Relaxed structures from a DFT study of SiHI2 adsorbed on Si-terminated tetragonal WSi2(112) precovered with 12.9 O per nm²

They can include metastable forms and reference structures, such as a clean host or a free molecule. Learned potentials proposed many of the starting structures, and made any amorphous part.

A slab (HI2O16Si61W24), relaxed in rev-vdW-DF2 with the first 48 atoms held:
104
Lattice="12.8777 0 0 -3.2607 9.6582 0 0 0 25" pbc="T T F"
Si 3.079 3.092 6
Si 9.518 3.092 6
Si -0.154 6.311 6
Si 6.285 6.311 6
Si 3.051 9.531 6
Si 9.49 9.531 6
Si 5.51 2.3 6.67
Si 11.949 2.3 6.67
Si 2.276 5.519 6.67
Si 8.715 5.519 6.67
Si -0.957 8.739 6.67
Si 5.482 8.739 6.67
W 1.479 1.485 7.322
W 7.918 1.485 7.322
W 4.685 4.705 7.322
W 11.124 4.705 7.322
W 1.451 7.924 7.322
W 7.89 7.924 7.322
Si 3.887 0.671 7.973
Si 10.326 0.671 7.973
Si 0.654 3.89 7.973
Si 7.093 3.89 7.973
Si 3.86 7.109 7.973
Si 10.299 7.109 7.973
Si 3.085 3.098 8.643
Si 9.524 3.098 8.643
Si -0.148 6.317 8.643
Si 6.29 6.317 8.643
Si 3.057 9.537 8.643
Si 9.496 9.537 8.643
W 5.493 2.283 9.294
W 11.932 2.283 9.294
W 2.26 5.503 9.294
W 8.699 5.503 9.294
W -0.973 8.722 9.294
W 5.465 8.722 9.294
Si 1.462 1.468 9.946
Si 7.901 1.468 9.946
Si 4.668 4.688 9.946
Si 11.107 4.688 9.946
Si 1.435 7.907 9.946
Si 7.874 7.907 9.946
Si 3.893 0.676 10.616
Si 10.332 0.676 10.616
Si 0.66 3.896 10.616
Si 7.099 3.896 10.616
Si 3.866 7.115 10.616
Si 10.304 7.115 10.616
W 9.524 3.082 11.184
W -0.158 6.328 11.185
W 6.281 6.326 11.225
W 3.068 9.528 11.181
W 9.494 9.536 11.209
W 3.106 3.123 11.25
Si 5.538 2.306 12.007
Si 2.145 5.479 12.048
Si 8.712 5.57 12.031
Si 11.844 2.22 12.065
Si 5.379 8.662 12.145
Si -0.984 8.838 12.059
Si 8.069 1.482 12.546
Si 4.91 4.639 12.498
Si 11.177 4.762 12.537
Si 1.571 7.952 12.534
Si 8.05 7.951 12.614
Si 1.658 1.593 12.68
W 7.25 3.851 13.14
W 10.415 7.125 13.139
W 4.053 0.684 13.162
W 0.518 3.861 13.185
W 3.783 6.944 13.248
W 10.319 0.539 13.256
O 6.028 0.637 14.425
O 9.157 3.869 14.486
O -0.509 7.071 14.522
O 12.348 0.557 14.711
Si -0.667 2.246 14.725
O 3.195 5.851 14.749
Si 6.927 5.663 14.751
Si 9.684 5.472 14.925
O 5.885 6.941 14.878
Si 0.082 8.652 14.922
Si 2.93 8.69 14.928
Si 6.674 2.178 14.978
Si 9.513 2.251 14.98
Si 5.836 8.654 15.037
Si 3.906 2.309 15.102
Si 2.034 4.656 15.051
Si -0.373 5.443 15.064
Si -2.841 8.792 15.086
O 8.248 5.952 15.718
O -1.297 9.203 15.696
O 10.951 2.485 15.82
O 2.935 3.438 15.761
O 1.512 8.418 15.796
O 4.342 8.785 15.807
O 8.086 1.965 15.854
O 5.333 2.53 15.921
O 11.031 5.299 15.885
O 0.925 5.344 16.117
Si 9.294 8.567 17.338
I 6.771 8.762 17.635
H 9.635 7.356 18.141
I 0.528 0.898 18.539

A slab (HI2O16Si61W24), relaxed in rev-vdW-DF2 with the first 48 atoms held:
104
Lattice="12.8777 0 0 -3.2607 9.6582 0 0 0 25" pbc="T T F"
Si 3.079 3.092 6
Si 9.518 3.092 6
Si -0.154 6.311 6
Si 6.285 6.311 6
Si 3.051 9.531 6
Si 9.49 9.531 6
Si 5.51 2.3 6.67
Si 11.949 2.3 6.67
Si 2.276 5.519 6.67
Si 8.715 5.519 6.67
Si -0.957 8.739 6.67
Si 5.482 8.739 6.67
W 1.479 1.485 7.322
W 7.918 1.485 7.322
W 4.685 4.705 7.322
W 11.124 4.705 7.322
W 1.451 7.924 7.322
W 7.89 7.924 7.322
Si 3.887 0.671 7.973
Si 10.326 0.671 7.973
Si 0.654 3.89 7.973
Si 7.093 3.89 7.973
Si 3.86 7.109 7.973
Si 10.299 7.109 7.973
Si 3.085 3.098 8.643
Si 9.524 3.098 8.643
Si -0.148 6.317 8.643
Si 6.29 6.317 8.643
Si 3.057 9.537 8.643
Si 9.496 9.537 8.643
W 5.493 2.283 9.294
W 11.932 2.283 9.294
W 2.26 5.503 9.294
W 8.699 5.503 9.294
W -0.973 8.722 9.294
W 5.465 8.722 9.294
Si 1.462 1.468 9.946
Si 7.901 1.468 9.946
Si 4.668 4.688 9.946
Si 11.107 4.688 9.946
Si 1.435 7.907 9.946
Si 7.874 7.907 9.946
Si 3.893 0.676 10.616
Si 10.332 0.676 10.616
Si 0.66 3.896 10.616
Si 7.099 3.896 10.616
Si 3.866 7.115 10.616
Si 10.304 7.115 10.616
W 9.525 3.083 11.183
W -0.161 6.328 11.189
W 6.277 6.326 11.224
W 3.066 9.529 11.18
W 9.497 9.535 11.212
W 3.106 3.122 11.25
Si 5.538 2.302 12.005
Si 8.707 5.569 12.027
Si 11.845 2.212 12.072
Si 2.147 5.479 12.056
Si 5.377 8.664 12.148
Si -0.981 8.831 12.067
Si 8.073 1.476 12.548
Si 4.907 4.633 12.495
Si 11.175 4.76 12.538
Si 1.579 7.949 12.535
Si 8.037 7.956 12.61
Si 1.655 1.594 12.669
W 7.247 3.844 13.129
W 10.409 7.125 13.148
W 4.057 0.68 13.163
W 0.515 3.868 13.183
W 10.317 0.542 13.251
W 3.787 6.936 13.251
O 6.038 0.63 14.43
O 9.153 3.863 14.475
O -0.518 7.08 14.553
Si -0.698 2.248 14.698
Si 6.893 5.657 14.717
O 12.379 0.552 14.795
O 3.193 5.848 14.758
O 5.865 6.944 14.823
Si 9.662 5.466 14.926
Si 0.113 8.652 14.929
Si 2.969 8.688 14.949
Si 6.67 2.176 14.971
Si 9.502 2.245 14.975
Si -2.747 8.858 14.98
Si 3.903 2.312 15.093
Si 2.027 4.657 15.053
Si -0.384 5.44 15.071
Si 5.94 8.666 15.196
O 8.209 5.931 15.689
O -1.28 9.24 15.702
O 8.077 1.972 15.849
O 10.941 2.474 15.821
O 2.921 3.428 15.759
O 1.535 8.415 15.804
O 4.366 8.784 15.835
O 5.328 2.537 15.912
O 11.015 5.287 15.88
O 0.914 5.334 16.123
Si 6.777 8.506 17.441
I 9.31 8.451 17.64
H 6.387 7.193 18.041
I 9.289 0.608 18.968

A slab (HI2O16Si61W24), relaxed in rev-vdW-DF2 with the first 48 atoms held:
104
Lattice="12.8777 0 0 -3.2607 9.6582 0 0 0 25" pbc="T T F"
Si 3.079 3.092 6
Si 9.518 3.092 6
Si -0.154 6.311 6
Si 6.285 6.311 6
Si 3.051 9.531 6
Si 9.49 9.531 6
Si 5.51 2.3 6.67
Si 11.949 2.3 6.67
Si 2.276 5.519 6.67
Si 8.715 5.519 6.67
Si -0.957 8.739 6.67
Si 5.482 8.739 6.67
W 1.479 1.485 7.322
W 7.918 1.485 7.322
W 4.685 4.705 7.322
W 11.124 4.705 7.322
W 1.451 7.924 7.322
W 7.89 7.924 7.322
Si 3.887 0.671 7.973
Si 10.326 0.671 7.973
Si 0.654 3.89 7.973
Si 7.093 3.89 7.973
Si 3.86 7.109 7.973
Si 10.299 7.109 7.973
Si 3.085 3.098 8.643
Si 9.524 3.098 8.643
Si -0.148 6.317 8.643
Si 6.29 6.317 8.643
Si 3.057 9.537 8.643
Si 9.496 9.537 8.643
W 5.493 2.283 9.294
W 11.932 2.283 9.294
W 2.26 5.503 9.294
W 8.699 5.503 9.294
W -0.973 8.722 9.294
W 5.465 8.722 9.294
Si 1.462 1.468 9.946
Si 7.901 1.468 9.946
Si 4.668 4.688 9.946
Si 11.107 4.688 9.946
Si 1.435 7.907 9.946
Si 7.874 7.907 9.946
Si 3.893 0.676 10.616
Si 10.332 0.676 10.616
Si 0.66 3.896 10.616
Si 7.099 3.896 10.616
Si 3.866 7.115 10.616
Si 10.304 7.115 10.616
W 3.083 3.094 11.222
W 9.512 3.084 11.187
W -0.142 6.324 11.213
W 6.281 6.316 11.197
W 3.063 9.522 11.203
W 9.487 9.537 11.21
Si 11.849 2.245 12.044
Si 5.492 2.327 11.995
Si 8.689 5.561 12.023
Si 5.426 8.663 12.049
Si 2.222 5.435 12.102
Si -1.005 8.825 12.063
Si 8.031 1.484 12.53
Si 4.806 4.701 12.514
Si 11.157 4.779 12.542
Si 1.59 1.604 12.647
Si 1.604 7.954 12.559
Si 8.017 7.96 12.583
W 7.202 3.852 13.128
W 10.358 7.134 13.143
W 10.301 0.577 13.219
W 3.982 0.706 13.181
W 0.494 3.903 13.207
W 3.935 6.963 13.288
O 5.869 0.728 14.486
O 9.084 3.862 14.491
O -0.647 7.111 14.541
O 12.207 0.579 14.666
Si -0.746 2.281 14.721
Si 6.904 5.628 14.711
O 5.845 6.893 14.74
Si 5.73 8.624 14.729
Si 2.45 8.767 14.756
Si 9.625 5.467 14.919
O 3.161 5.958 14.86
Si -0.172 8.721 14.94
Si 9.44 2.243 14.968
Si 6.589 2.25 14.982
Si 3.809 2.389 15.098
Si 2.004 4.788 15.078
Si -0.443 5.474 15.079
O 4.046 8.432 15.099
Si 9.83 8.791 15.061
O 8.182 5.945 15.716
O -1.54 9.236 15.73
O 7.998 1.924 15.832
O 10.864 2.493 15.823
O 2.822 3.492 15.765
O 5.243 2.639 15.909
O 10.96 5.298 15.892
O 1.26 8.463 15.859
O 0.846 5.417 16.135
Si 8.907 8.533 17.265
I 6.344 8.745 17.47
H 9.165 7.31 18.078
I 0.1 0.815 18.563

A slab (HI2O16Si61W24), relaxed in rev-vdW-DF2 with the first 48 atoms held:
104
Lattice="12.8777 0 0 -3.2607 9.6582 0 0 0 25" pbc="T T F"
Si 3.079 3.092 6
Si 9.518 3.092 6
Si -0.154 6.311 6
Si 6.285 6.311 6
Si 3.051 9.531 6
Si 9.49 9.531 6
Si 5.51 2.3 6.67
Si 11.949 2.3 6.67
Si 2.276 5.519 6.67
Si 8.715 5.519 6.67
Si -0.957 8.739 6.67
Si 5.482 8.739 6.67
W 1.479 1.485 7.322
W 7.918 1.485 7.322
W 4.685 4.705 7.322
W 11.124 4.705 7.322
W 1.451 7.924 7.322
W 7.89 7.924 7.322
Si 3.887 0.671 7.973
Si 10.326 0.671 7.973
Si 0.654 3.89 7.973
Si 7.093 3.89 7.973
Si 3.86 7.109 7.973
Si 10.299 7.109 7.973
Si 3.085 3.098 8.643
Si 9.524 3.098 8.643
Si -0.148 6.317 8.643
Si 6.29 6.317 8.643
Si 3.057 9.537 8.643
Si 9.496 9.537 8.643
W 5.493 2.283 9.294
W 11.932 2.283 9.294
W 2.26 5.503 9.294
W 8.699 5.503 9.294
W -0.973 8.722 9.294
W 5.465 8.722 9.294
Si 1.462 1.468 9.946
Si 7.901 1.468 9.946
Si 4.668 4.688 9.946
Si 11.107 4.688 9.946
Si 1.435 7.907 9.946
Si 7.874 7.907 9.946
Si 3.893 0.676 10.616
Si 10.332 0.676 10.616
Si 0.66 3.896 10.616
Si 7.099 3.896 10.616
Si 3.866 7.115 10.616
Si 10.304 7.115 10.616
W 3.103 3.125 11.249
W 9.521 3.085 11.184
W -0.157 6.33 11.185
W 6.282 6.326 11.223
W 3.07 9.524 11.183
W 9.494 9.534 11.206
Si 5.532 2.308 12.011
Si 2.137 5.475 12.043
Si 8.713 5.571 12.028
Si 11.855 2.232 12.07
Si 5.388 8.658 12.106
Si -0.985 8.837 12.057
Si 8.057 1.486 12.537
Si 4.901 4.651 12.498
Si 11.184 4.76 12.547
Si 1.573 7.953 12.544
Si 8.049 7.948 12.609
Si 1.657 1.593 12.681
W 7.244 3.859 13.137
W 10.412 7.122 13.14
W 10.309 0.546 13.218
W 4.05 0.682 13.166
W 0.522 3.855 13.201
W 3.793 6.962 13.27
O 6.017 0.636 14.436
O 9.149 3.878 14.463
O -0.505 7.064 14.525
O 12.338 0.585 14.604
O 3.183 5.863 14.748
Si 5.664 8.615 14.72
Si 6.937 5.661 14.769
Si 9.494 2.249 14.934
Si 9.686 5.469 14.933
O 5.901 6.935 14.935
Si 0.076 8.647 14.927
Si 6.668 2.183 14.975
Si -0.513 2.255 14.97
Si 2.934 8.7 14.972
Si 3.905 2.315 15.102
Si 2.032 4.663 15.054
Si -0.372 5.44 15.069
Si -2.873 8.805 15.073
O 8.256 5.944 15.731
O -1.318 9.187 15.672
O 8.081 1.977 15.832
O 10.907 2.463 15.787
O 2.948 3.457 15.762
O 1.505 8.421 15.815
O 4.384 8.824 15.805
O 5.331 2.538 15.921
O 11.036 5.277 15.884
O 0.923 5.336 16.131
Si 9.084 8.961 17.258
H 7.615 9.134 17.497
I 0.428 1.683 17.668
I 10 7.493 18.977
